First-principles data

| crystal | system | functional | result |
|---|---|---|---|
| Ru(cod)(CO)2 + Si2H6 → Ru(SiH3)2(cod)(CO)2 (gas phase, oxidative addition) | cod: 1,5-cyclooctadiene | ωB97X-D3(BJ) | first reactant's Hirshfeld charge on ruthenium 0.24 e; Si-Si bond length (reacting bond, second reactant) 2.33 Å; MBO of the reacting Si–Si bond in reactant 2 0.95; reaction-site Si charge in the second reactant from Hirshfeld population analysis 0.2 e |
| gas-phase reaction between RuOF4 and SiH2Cl2 yielding the addition product Ru(SiH2ClO)ClF4 | - | ωB97X-D3(BJ) | first reactant's Hirshfeld charge on ruthenium 1.00 e; Si–Cl bond length (reacting bond, second reactant) 2.04 Å; Si–Cl Mayer bond order in the second reactant (reacting bond) 1.18; charge on the silicon centre in the second reactant by Hirshfeld partitioning 0.35 e |